First-principles data

| formula | space group | case | functional | remark | result |
|---|---|---|---|---|---|
| single W atom adsorbed on the Cu(111) surface at 1/4 ML N coverage | - | - | r2SCAN+rVV10 | this method missed its lab check on metal adatoms; the added element's arrangement is assumed; one such structure, met by chance | adsorption energy from the isolated gas-phase atom, surface-incorporated or rearranged configuration -10.761 eV |
| cubic Al (aluminum) | Fm3̄m | Os solute substituting for Al at the edge dislocation with Burgers vector 1/2⟨110⟩, 1/2⟨110⟩(111) slip system, dislocation line along ⟨112⟩, one defect every 9.8 Å along the dislocation | r2SCAN on PBEsol geometries | this method missed its lab check | defect–dislocation interaction energy, with attraction counted as positive 0.19 eV |
| Ca and Nb co-doped wurtzite GaN (16.7% and 8.33% of cation sites, respectively) | - | zero pressure, single Ga₃₆Ca₈Nb₄N₄₈ SQS realization, lowest switching path found with all atoms free to move independently, 48 f.u. | HSE06 on r2SCAN+rVV10 geometries | - | calculated E_gap (at the transition state) 2.46 eV |
| aqueous cleavage of the Si-O bond of Si(OH)3-OH by water (helped by acetic acid) | - | with 3 extra explicit water molecules and 1 M etchant, via an associative route | ωB97M-V/SMD//B3LYP-D4 | this method missed its lab check | ΔG of the reactant complex vs. separated reactants (25 °C) 12.1 kJ/mol; Gibbs activation energy ΔG‡ of TS1 measured from the separate reactants (2 H transfers with formation of the Si-O bond, 25 °C) 72.9 kJ/mol; free energy ΔG of the reaction intermediate referenced to infinitely separated reactants (adduct, 25 °C) 51.2 kJ/mol; free energy of the second transition state (Si–O bond breaking) relative to the isolated reactants at 25 °C 51.7 kJ/mol; relative free energy of the product complex (PC) at 25 °C, with the sum of the isolated reactants set to zero 13.1 kJ/mol |
| SiHCl₃(ads) → SiHCl₂(ads) + Cl(ads) on Si-terminated TaSi₂(101̄2) at an Cl precoverage of 7.9 nm⁻² | - | slab area 1.53 × 10⁻¹⁴ cm² per cell | optB88-vdW//rev-vdW-DF2 | the same calculation in rev-vdW-DF2 missed its lab check on clean surfaces' barriers; the layer has a lower arrangement that the search missed; the surface itself rearranges; counts from the reactant's rearranged layer; the top may be too high, as its layer is in a higher form than the reactant's; may include a further rebuilding of the surface | transition-state energy relative to the gas-phase reactant 1.42 eV |
| amorphous oxide of Ga and Zn in the atomic ratio 2:1 | - | O atom (bonded to 2 Ga and 1 Zn; 3.66 Å from the defect) at interstitial H (charge -1; as H on metal; nearest metals Zn at 1.6 Å, Zn at 1.7 Å, Zn at 2.8 Å, Ga at 3.0 Å and Zn at 3.1 Å) | LAK on r2SCAN geometries | such values missed their lab check; a learned potential made the glass; usually not the lowest form at this charge | ¹⁷O QCC (C_Q) 5.23 MHz |
| zinc-blende gallium arsenide | - | gallium on the arsenic site neighboring arsenic-site sulfur (Ga_As–S_As), ground-state configuration in each charge state | HSE06 hybrid DFT | - | ΔE^f (q = 0, hydrostatic, ΔV/V0 = -1.5%) 13 meV; ΔE^f (q = 0, hydrostatic, ΔV/V0 = +1.5%) -17 meV; formation energy relative to the unstrained crystal at -2% biaxial strain in the (001) plane, most stable orientation, defect charge 0 -74 meV; formation energy relative to the unstrained crystal at +2% biaxial strain in the (001) plane, most stable orientation, defect charge 0 -85 meV; change in defect formation energy at -1% strain under uniaxial stress along [110] for charge state 0, most favorable orientation -37 meV; change in defect formation energy at +1% strain under uniaxial stress along [110] for charge state 0, most favorable orientation -31 meV |
| tetragonal NbAs (niobium arsenide) | I4₁md | self-supporting film (orientation (112), thickness 0.68 nm), asymmetric slab of 6 atomic layers, ordered N adlayer (3.2 atoms/nm²) on the Nb-terminated top surface | r2SCAN meta-GGA | this method missed its lab check on elements' work functions; magnetic here, unlike the bulk, perhaps spuriously | electron work function W, mean of the top and bottom sides 4.76 eV |
| hexafluorobutadiene adsorbed on aminated monoclinic HfO2(001), with 3.8 bridging NH2 and 3.8 bridging OH per nm² | - | coverage 0.95 per nm², reacted: split into C4F5 (on O) and F (on Hf), 1 C-F bond opened | HSE06-D3//r2SCAN+rVV10 | not checked against measurements; the surface is metastable, as it has a lower form; other products may be lower | reactive adsorption energy from the gas (negative if exothermic) -2.11 eV |
| H migration toward the interior of rhodium at its stepped (211) surface | - | H coverage 1.4 atoms/nm², from the most stable subsurface site up to 2.15 Å deep to the most stable site at 2.15–4.3 Å depth, tunneling neglected | BEEF-vdW + harmonic transition-state theory on rescaled rev-vdW-DF2 geometries and vibrations | the same calculation in rev-vdW-DF2 missed its lab check | base-10 logarithm of the rate constant in s⁻¹ at 200 °C 6.9; base-10 logarithm of the rate constant in s⁻¹ at 300 °C 7.9; base-10 logarithm of the rate constant in s⁻¹ at 400 °C 8.7 |
| hexagonal Ta₅N₆ (tantalum nitride) | P6₃/mcm | tantalum-site calcium (Ca_Ta), most favorable crystallographically distinct site | PBEsol on r2SCAN geometries | not checked against measurements | defect formation energy of dissolved Ca, chemical potentials fixed by bulk Ca and bulk Ta -0.41 eV |
| monoclinic zirconia | P2₁/c | zirconium-site technetium (Tc_Zr), charge -1, spin 1, about C1 symmetry, nucleus: Zr with 7 O at 2.06 to 2.28 Å, 3.34 Å from the atom with the most spin | PBEsol on HSE06 geometries | not checked against measurements | quadrupolar coupling constant of ⁹¹Zr -27.2 MHz |
| amorphous oxide with a metal composition of In:Ga:Zn = 4:2:3 | - | O atom (bonded to 1 In, 1 Ga and 2 Zn; 3.71 Å from the defect) at interstitial H (charge +1; as a hydroxyl; nearest metals In at 2.6 Å, In at 2.7 Å, In at 2.8 Å, In at 2.9 Å and Ga at 3.1 Å) | r2SCAN meta-GGA | not checked against measurements; a learned potential made the glass; without the cell's charged background, about 0.2 eV higher per unit of positive charge; with the core hole its sign may differ | ΔEB(O 1s, initial state) with respect to the pristine-film O average 0.39 eV; ΔEB(O 1s, initial state) with respect to the same site in the defect-free cell 0.03 eV |
| interstitial Cl in a-InGaZnO₄ at a reduced density of 5.24 g/cm³ | - | - | HSE06 (relaxed in HSE06) | a learned potential made the glass; not checked against measurements; a lower hop is often missed; one hop doesn't show how mobile it is | std. dev. over sites of the minimum single-hop Cl migration energy, charge state -1 0.34 eV |
| aqueous-phase rupture of the Si–H bond of Si(OH)₃-H by the OH⁻ anion, with the N(CH₃)₄⁺ cation | - | 3 additional explicit water molecules, 1 M preassociated etchant, associative pathway | ωB97M-V/C-PCM//B3LYP-D4 | this method missed its lab check; B3LYP-D4 and ωB97M-V disagree, so the saddle may be misplaced | largest free energy barrier at 25 °C measured from the reactants or any preceding minimum 51.7 kJ/mol; log10 of the pseudo-first-order Eyring rate constant per bond in s⁻¹ at 25 °C and 1 mol/L preassociated etchant 3.7 |
| complex of one oxygen vacancy and 2 hydrogen atoms near the a-SiO₂/a-InGaZnO₄ interface | - | 5.6 angstroms inside the SiO₂ (amorphous) from interface 1 | HISS | one site in one model; includes a wider rearrangement of the stack; an unsure charge correction; not checked against measurements | total binding energy with respect to 2 isolated H atoms (positive = stable), with the charge state held at +2 3.88 eV; energy released on binding 2 free H atoms, for EF = E_CBM of amorphous InGaZnO₄ 3.88 eV |